Simulation summary

## baddeleyite-type HfO2, Mg_Hf–Ti_Hf complex, total magnetic moment 1 μB for q = -1 and 0 μB for q = -2
DD-r2SCAN results
remark: one charge is never the lowest (negative U); from an extrapolated curve; such barriers missed their lab check, and real ones can be far lower
Marcus barrier for conduction-band electron capture by the -1 charge state: 2.32 eV

## monoclinic Ga2O3, Mg_Ga–Va_Ga complex, 4-fold O-coordinated Ga site (mean distance 1.84 Å) and 6-fold O-coordinated Ga site (mean distance 2.00 Å), total magnetic moment 2 μB for q = -2 and 1 μB for q = -3, metastable configuration for q = -3
HSE results
remark: the pair isn't bound at some charges; the host also self-traps holes; its two charges lie on unlike sites; such barriers missed their lab check, and real ones can be far lower
Marcus barrier height for hole trapping at the defect with charge -3: 0.35 eV

## wurtzite AlN (P63mc), Si on Al's site next to a vacancy of Al, net spin 3 μB at charge +1 and 2 μB at charge 0
HISS results
remark: the spin is unsure; such barriers missed their lab check, and real ones can be far lower
Marcus barrier height for hole trapping at the defect with charge 0: 0.34 eV

## α-quartz SiO2, Ge_Si–Va_O complex, total magnetic moment 0 μB for q = +2 and 1 μB for q = +1
DD-r2SCAN results
remark: one charge is never the lowest (negative U); an unsure charge correction; the carrier changes its orbital on the way; one vibration describes it poorly; such barriers missed their lab check, and real ones can be far lower
Marcus barrier for conduction-band electron capture by the +2 charge state: 1.31 eV
classical hole capture barrier at charge +1 from the configuration coordinate diagram: 0.51 eV
Marcus barrier height for hole trapping at the defect with charge +1: 0.09 eV

## anatase TiO2, Cu_Ti center, total magnetic moment 2 μB for q = -1 and 1 μB for q = -2
r²SCAN results
remark: the carrier changes its orbital on the way; the host also self-traps holes; such barriers missed their lab check, and real ones can be far lower
Marcus barrier height for hole trapping at the defect with charge -2: 0.10 eV

## wurtzite GaN (P6_3mc, No. 186), Li_Ga–Zn_Ga complex, total magnetic moment 2 μB for q = +1 and 1 μB for q = 0
r²SCAN results
remark: the spin is unsure; from an extrapolated curve; such barriers missed their lab check, and real ones can be far lower
Marcus barrier for conduction-band electron capture by the +1 charge state: 0.75 eV
classical hole capture barrier at charge 0 from the configuration coordinate diagram: 0.15 eV
Marcus barrier height for hole trapping at the defect with charge 0: 0.16 eV

## 4H-SiC (P6_3mc, No. 186), P_C–Va_C complex, C h site and C k site, spin polarization 1 μB at q=+2, 0 μB at q=+1, metastable atomic arrangement at q=+2
r²SCAN results
remark: such barriers missed their lab check, and real ones can be far lower
Marcus barrier for conduction-band electron capture by the +2 charge state: 0.86 eV
classical hole capture barrier at charge +1 from the configuration coordinate diagram: 0.01 eV
Marcus barrier height for hole trapping at the defect with charge +1: 0.01 eV

## cubic Y2O3 (Ia-3, No. 206), Bi_Y center, at the Y site with 6 O neighbors (average distance 2.28 Å), spin moment 1 μB in the +1 charge state and 0 μB in the 0 charge state
r²SCAN results
remark: one charge is never the lowest (negative U); the host also self-traps holes; such barriers missed their lab check, and real ones can be far lower
Marcus barrier height for hole trapping at the defect with charge 0: 0.00 eV